Computed values

MACE-MPA-0 (machine-learned potential) run on RhZn2Al6 in P-62m finished: shear modulus (Hill average) = 30.07 GPa, Young's modulus (Hill average) = 80.87 GPa, elastic constant C11 = 152.9 GPa, elastic constant C12 = 75.42 GPa, elastic constant C13 = 67.54 GPa, elastic constant C33 = 89.82 GPa
MACE-MPA-0 (machine-learned potential) run on Rb2SrOsO6 in Fm-3m finished: shear modulus (Hill average) = 29.70 GPa, Young's modulus (Hill average) = 77.19 GPa, elastic constant C11 = 131.4 GPa, elastic constant C12 = 30.49 GPa, elastic constant C44 = 20.52 GPa, Poisson's ratio (Hill average) = 0.299
PET-OMat-S (machine-learned potential) run on InSbSe₂ in R3̄m finished: shear modulus (Hill average) = 17.07 GPa, Young's modulus (Hill average) = 45.31 GPa, elastic constant C11 = 65.76 GPa, elastic constant C12 = 26.89 GPa, elastic constant C13 = 37.32 GPa, elastic constant C33 = 58.89 GPa
DFT-r2SCAN run on Pb₂BiI in R3̄m finished: shear modulus (Hill average) = 16.18 GPa, Young's modulus (Hill average) = 41.44 GPa, elastic constant C11 = 55.91 GPa, elastic constant C12 = 19.60 GPa, elastic constant C13 = 23.01 GPa, elastic constant C33 = 41.79 GPa
PET-OMat-S (machine-learned potential) run on Ba2Eu2InGa3Al4 in I4mm finished: shear modulus (Hill average) = 20.44 GPa, Young's modulus (Hill average) = 50.38 GPa, elastic constant C11 = 74.13 GPa, elastic constant C12 = 11.25 GPa, elastic constant C13 = 19.60 GPa, elastic constant C33 = 40.61 GPa
DFT-PBEsol run on TlHfS₂Cl in P2₁/m finished: shear modulus (Hill average) = 12.23 GPa, Young's modulus (Hill average) = 32.18 GPa, Poisson's ratio (Hill average) = 0.316, longitudinal speed of sound in a polycrystal = 2.689 km/s, transverse speed of sound in a polycrystal = 1.395 km/s
SevenNet-l3i5 (machine-learned potential) run on PtPb₃SeTe₃ in R3m (remark: doubtful: it relaxed to a cell whose proportions differ from the given one's by over 8%) finished: shear modulus (Hill average) = 18.87 GPa, Young's modulus (Hill average) = 50.04 GPa, elastic constant C11 = 74.19 GPa, elastic constant C12 = 31.72 GPa, elastic constant C13 = 38.87 GPa, elastic constant C33 = 63.00 GPa
PET-MAD-S 1.6 (machine-learned potential) run on HfPd₂Si in P6₃/mmc finished: shear modulus (Hill average) = 77.65 GPa, Young's modulus (Hill average) = 202.8 GPa, elastic constant C11 = 285.2 GPa, elastic constant C12 = 157.6 GPa, elastic constant C13 = 95.11 GPa, elastic constant C33 = 305.7 GPa
DFT (LDA) run on Cs₂KCoH₆ in Fm3̄m finished: shear modulus (Hill average) = 14.87 GPa, Young's modulus (Hill average) = 38.01 GPa, elastic constant C11 = 43.42 GPa, elastic constant C12 = 21.20 GPa, elastic constant C44 = 18.07 GPa
MACE-MPA-0 (machine-learned potential) run on AgCd₂GaO₄ in Pmn2₁ finished: shear modulus (Hill average) = 20.74 GPa, Young's modulus (Hill average) = 57.67 GPa, Poisson's ratio (Hill average) = 0.390, longitudinal speed of sound in a polycrystal = 4.312 km/s, transverse speed of sound in a polycrystal = 1.830 km/s, elastic Debye temperature = 246.3 K
MACE-MPA-0 (machine-learned potential) run on NbIr7 in Fm-3m finished: shear modulus (Hill average) = 197.7 GPa, Young's modulus (Hill average) = 508.1 GPa, elastic constant C11 = 613.7 GPa, elastic constant C12 = 284.7 GPa, elastic constant C44 = 223.5 GPa, Poisson's ratio (Hill average) = 0.285
PET-MAD-S 1.6 (machine-learned potential) run on BaSiF₆ in R3̄ finished: shear modulus (Hill average) = 16.74 GPa, Young's modulus (Hill average) = 41.78 GPa, elastic constant C11 = 59.97 GPa, elastic constant C12 = 15.33 GPa, elastic constant C13 = 7.46 GPa, elastic constant C33 = 67.99 GPa
DFT-PBEsol run on Ag₂GaAlSe₄ in I4̄2m finished: shear modulus (Hill average) = 18.06 GPa, Young's modulus (Hill average) = 49.32 GPa, elastic constant C11 = 71.91 GPa, elastic constant C12 = 53.33 GPa, elastic constant C13 = 54.03 GPa
PET-OMat-S (machine-learned potential) run on V₈Au in I4/mmm finished: shear modulus (Hill average) = 51.83 GPa, Young's modulus (Hill average) = 141.8 GPa, elastic constant C11 = 254.8 GPa, elastic constant C12 = 136.2 GPa, elastic constant C13 = 143.8 GPa, elastic constant C33 = 257.1 GPa
PET-OMAD-S (machine-learned potential) run on MgTiRhGa in F4̄3m finished: shear modulus (Hill average) = 40.32 GPa, Young's modulus (Hill average) = 109.8 GPa, elastic constant C11 = 150.8 GPa, elastic constant C12 = 123.5 GPa, elastic constant C44 = 80.10 GPa, Poisson's ratio (Hill average) = 0.362
EAM (force field) run on Ta₃Mo₅ in Cmmm finished: shear modulus (Hill average) = 97.83 GPa, Young's modulus (Hill average) = 257.8 GPa, Poisson's ratio (Hill average) = 0.318, longitudinal speed of sound in a polycrystal = 5.321 km/s, transverse speed of sound in a polycrystal = 2.750 km/s, elastic Debye temperature = 360.7 K